* In3Ga8Al3 in Immm: r2SCAN (remark: metallic, and in good metals electrons carry most of the heat) Pugh's ratio B/G 4.39, longitudinal wave speed cL 3.53 km s⁻¹, transverse sound velocity 1.47 km s⁻¹, Debye velocity 1.67 km s⁻¹, characteristic Debye temperature Θ 184 K, minimum phonon thermal conductivity 0.50 W/(m K)
* alpha-NaFeO2-type KCeS2: r2SCAN+rVV10 Pugh's ratio B/G 1.61, longitudinal wave speed cL 4.66 km s⁻¹, transverse sound velocity 2.71 km s⁻¹, Debye velocity 3.01 km s⁻¹, characteristic Debye temperature Θ 295 K, minimum phonon thermal conductivity 0.61 W/(m K)
* intermetallic RhPtZn6 in Pmm2: r2SCAN (remark: metallic, and in good metals electrons carry most of the heat) Pugh's ratio B/G 3.10, longitudinal wave speed cL 4.42 km s⁻¹, transverse sound velocity 2.10 km s⁻¹, Debye velocity 2.36 km s⁻¹, characteristic Debye temperature Θ 293 K, minimum phonon thermal conductivity 0.83 W/(m K)
* BaCaAuSi3 (barium calcium gold silicide) in Fmmm: r2SCAN (remark: metallic, and in good metals electrons carry most of the heat) Pugh's ratio B/G 1.56, longitudinal wave speed cL 4.91 km s⁻¹, transverse sound velocity 2.89 km s⁻¹, Debye velocity 3.20 km s⁻¹, characteristic Debye temperature Θ 330 K, minimum phonon thermal conductivity 0.71 W/(m K)
* CaWB3 in P21/m: r2SCAN (remark: metallic, and in good metals electrons carry most of the heat) Pugh's ratio B/G 1.28, longitudinal wave speed cL 7.22 km s⁻¹, transverse sound velocity 4.47 km s⁻¹, Debye velocity 4.93 km s⁻¹, characteristic Debye temperature Θ 652 K, minimum phonon thermal conductivity 1.8 W/(m K)
* CaLa2GaO (calcium lanthanum gallium oxide) in P4/mmm: r2SCAN (remark: metallic, and in good metals electrons carry most of the heat) Pugh's ratio B/G 1.66, longitudinal wave speed cL 4.65 km s⁻¹, transverse sound velocity 2.69 km s⁻¹, Debye velocity 2.98 km s⁻¹, characteristic Debye temperature Θ 308 K, minimum phonon thermal conductivity 0.67 W/(m K)
* Ba2In5P5 (barium indium phosphide) in Pnma: r2SCAN+rVV10 Pugh's ratio B/G 1.63, longitudinal wave speed cL 4.27 km s⁻¹, transverse sound velocity 2.48 km s⁻¹, Debye velocity 2.76 km s⁻¹, characteristic Debye temperature Θ 276 K, minimum phonon thermal conductivity 0.58 W/(m K)
* intermetallic EuRhIn in Pnma: r2SCAN (remark: metallic, and in good metals electrons carry most of the heat) Pugh's ratio B/G 3.09, longitudinal wave speed cL 3.51 km s⁻¹, transverse sound velocity 1.67 km s⁻¹, Debye velocity 1.88 km s⁻¹, characteristic Debye temperature Θ 198 K, minimum phonon thermal conductivity 0.48 W/(m K)
* Sr3Fe2PtO9 in P-3m1: r2SCAN+U (remark: metallic, and in good metals electrons carry most of the heat) Pugh's ratio B/G 2.00, longitudinal wave speed cL 6.31 km s⁻¹, transverse sound velocity 3.46 km s⁻¹, Debye velocity 3.85 km s⁻¹, characteristic Debye temperature Θ 502 K, minimum phonon thermal conductivity 1.4 W/(m K)
* intermetallic Zr2Rh3Pt3 in Pmmm: r2SCAN (remark: metallic, and in good metals electrons carry most of the heat) Pugh's ratio B/G 1.95, longitudinal wave speed cL 5.30 km s⁻¹, transverse sound velocity 2.93 km s⁻¹, Debye velocity 3.26 km s⁻¹, characteristic Debye temperature Θ 388 K, minimum phonon thermal conductivity 0.99 W/(m K)
* HfRh6Ga5 in Cmmm: r2SCAN (remark: metallic, and in good metals electrons carry most of the heat) Pugh's ratio B/G 2.73, longitudinal wave speed cL 5.26 km s⁻¹, transverse sound velocity 2.61 km s⁻¹, Debye velocity 2.93 km s⁻¹, characteristic Debye temperature Θ 361 K, minimum phonon thermal conductivity 1.0 W/(m K)
* ordered Ga0.5Al0.5N in Pmc2_1: r2SCAN Pugh's ratio B/G 1.67, longitudinal wave speed cL 8.79 km s⁻¹, transverse sound velocity 5.08 km s⁻¹, Debye velocity 5.63 km s⁻¹, characteristic Debye temperature Θ 757 K, minimum phonon thermal conductivity 2.1 W/(m K)
* intermetallic NiPtZn2 in I4/mmm: r2SCAN (remark: metallic, and in good metals electrons carry most of the heat) Pugh's ratio B/G 2.96, longitudinal wave speed cL 4.64 km s⁻¹, transverse sound velocity 2.24 km s⁻¹, Debye velocity 2.52 km s⁻¹, characteristic Debye temperature Θ 319 K, minimum phonon thermal conductivity 0.92 W/(m K)
* MgNiMn3O8 in R-3m: r2SCAN+U Pugh's ratio B/G 1.59, longitudinal wave speed cL 6.97 km s⁻¹, transverse sound velocity 4.08 km s⁻¹, Debye velocity 4.52 km s⁻¹, characteristic Debye temperature Θ 610 K, minimum phonon thermal conductivity 1.7 W/(m K)
* C7H10F6O3 in P2_1: r2SCAN+rVV10 Pugh's ratio B/G 2.37, longitudinal wave speed cL 3.27 km s⁻¹, transverse sound velocity 1.70 km s⁻¹, Debye velocity 1.90 km s⁻¹, characteristic Debye temperature Θ 272 K, minimum phonon thermal conductivity 0.86 W/(m K)
* Sc4RhPdCu2 in R-3m: r2SCAN (remark: metallic, and in good metals electrons carry most of the heat) Pugh's ratio B/G 2.59, longitudinal wave speed cL 5.24 km s⁻¹, transverse sound velocity 2.65 km s⁻¹, Debye velocity 2.97 km s⁻¹, characteristic Debye temperature Θ 343 K, minimum phonon thermal conductivity 0.88 W/(m K)
* intermetallic RuPt4 in R-3m: r2SCAN (remark: metallic, and in good metals electrons carry most of the heat) Pugh's ratio B/G 3.32, longitudinal wave speed cL 4.49 km s⁻¹, transverse sound velocity 2.08 km s⁻¹, Debye velocity 2.35 km s⁻¹, characteristic Debye temperature Θ 284 K, minimum phonon thermal conductivity 0.79 W/(m K)
* AgMgIn2Te4 in Fmm2: r2SCAN+rVV10 (remark: metallic, and in good metals electrons carry most of the heat) Pugh's ratio B/G 2.80, longitudinal wave speed cL 3.02 km s⁻¹, transverse sound velocity 1.49 km s⁻¹, Debye velocity 1.67 km s⁻¹, characteristic Debye temperature Θ 153 K, minimum phonon thermal conductivity 0.32 W/(m K)
* VCrP2 (vanadium chromium phosphide) in P-3m1: r2SCAN (remark: metallic, and in good metals electrons carry most of the heat) Pugh's ratio B/G 1.15, longitudinal wave speed cL 7.27 km s⁻¹, transverse sound velocity 4.61 km s⁻¹, Debye velocity 5.07 km s⁻¹, characteristic Debye temperature Θ 624 K, minimum phonon thermal conductivity 1.6 W/(m K)
* Cu2CrTe4 (copper chromium telluride) in I-42m: r2SCAN+rVV10 (remark: metallic, and in good metals electrons carry most of the heat) Pugh's ratio B/G 2.15, longitudinal wave speed cL 2.62 km s⁻¹, transverse sound velocity 1.40 km s⁻¹, Debye velocity 1.57 km s⁻¹, characteristic Debye temperature Θ 157 K, minimum phonon thermal conductivity 0.34 W/(m K)
* RhSi2 (rhodium silicide) in Cmce: r2SCAN (remark: metallic, and in good metals electrons carry most of the heat) Pugh's ratio B/G 2.43, longitudinal wave speed cL 6.92 km s⁻¹, transverse sound velocity 3.56 km s⁻¹, Debye velocity 3.99 km s⁻¹, characteristic Debye temperature Θ 488 K, minimum phonon thermal conductivity 1.3 W/(m K)
* Zr4GeAs in P4/mcc: r2SCAN (remark: metallic, and in good metals electrons carry most of the heat) Pugh's ratio B/G 1.41, longitudinal wave speed cL 5.95 km s⁻¹, transverse sound velocity 3.60 km s⁻¹, Debye velocity 3.98 km s⁻¹, characteristic Debye temperature Θ 437 K, minimum phonon thermal conductivity 1.0 W/(m K)
* CaBi4Si3O13 in P6_3: r2SCAN Pugh's ratio B/G 1.80, longitudinal wave speed cL 4.60 km s⁻¹, transverse sound velocity 2.60 km s⁻¹, Debye velocity 2.89 km s⁻¹, characteristic Debye temperature Θ 361 K, minimum phonon thermal conductivity 0.96 W/(m K)
* Cu2NiPS4 in I-4: r2SCAN Pugh's ratio B/G 2.72, longitudinal wave speed cL 5.56 km s⁻¹, transverse sound velocity 2.76 km s⁻¹, Debye velocity 3.10 km s⁻¹, characteristic Debye temperature Θ 359 K, minimum phonon thermal conductivity 0.94 W/(m K)
* InPS4 in I-4: r2SCAN Pugh's ratio B/G 1.68, longitudinal wave speed cL 3.61 km s⁻¹, transverse sound velocity 2.08 km s⁻¹, Debye velocity 2.31 km s⁻¹, characteristic Debye temperature Θ 235 K, minimum phonon thermal conductivity 0.51 W/(m K)
* intermetallic CrPd8 in I4/mmm: r2SCAN (remark: metallic, and in good metals electrons carry most of the heat) Pugh's ratio B/G 3.88, longitudinal wave speed cL 4.61 km s⁻¹, transverse sound velocity 2.02 km s⁻¹, Debye velocity 2.28 km s⁻¹, characteristic Debye temperature Θ 277 K, minimum phonon thermal conductivity 0.80 W/(m K)
* Y3RhIr2Ga2Sn in Amm2: r2SCAN (remark: metallic, and in good metals electrons carry most of the heat) Pugh's ratio B/G 3.50, longitudinal wave speed cL 4.25 km s⁻¹, transverse sound velocity 1.93 km s⁻¹, Debye velocity 2.18 km s⁻¹, characteristic Debye temperature Θ 241 K, minimum phonon thermal conductivity 0.62 W/(m K)
* intermetallic Ca2Rh2InSn3 in Cm: r2SCAN (remark: metallic, and in good metals electrons carry most of the heat) Pugh's ratio B/G 1.97, longitudinal wave speed cL 4.24 km s⁻¹, transverse sound velocity 2.33 km s⁻¹, Debye velocity 2.60 km s⁻¹, characteristic Debye temperature Θ 276 K, minimum phonon thermal conductivity 0.63 W/(m K)
* ordered Ta0.5Nb0.5Cr2 in F-43m: r2SCAN (remark: metallic, and in good metals electrons carry most of the heat) Pugh's ratio B/G 3.39, longitudinal wave speed cL 6.00 km s⁻¹, transverse sound velocity 2.76 km s⁻¹, Debye velocity 3.11 km s⁻¹, characteristic Debye temperature Θ 387 K, minimum phonon thermal conductivity 1.1 W/(m K)
* Co(N2H5)2(SO4)2 in P-1: r2SCAN+U+rVV10 Pugh's ratio B/G 2.19, longitudinal wave speed cL 5.56 km s⁻¹, transverse sound velocity 2.96 km s⁻¹, Debye velocity 3.31 km s⁻¹, characteristic Debye temperature Θ 485 K, minimum phonon thermal conductivity 1.5 W/(m K)
* intermetallic Mg5InGa6 in Immm: r2SCAN (remark: metallic, and in good metals electrons carry most of the heat) Pugh's ratio B/G 2.63, longitudinal wave speed cL 4.13 km s⁻¹, transverse sound velocity 2.07 km s⁻¹, Debye velocity 2.32 km s⁻¹, characteristic Debye temperature Θ 259 K, minimum phonon thermal conductivity 0.65 W/(m K)
* intermetallic Ca3InAl in Cmcm: r2SCAN (remark: metallic, and in good metals electrons carry most of the heat) Pugh's ratio B/G 1.63, longitudinal wave speed cL 4.33 km s⁻¹, transverse sound velocity 2.52 km s⁻¹, Debye velocity 2.79 km s⁻¹, characteristic Debye temperature Θ 267 K, minimum phonon thermal conductivity 0.54 W/(m K)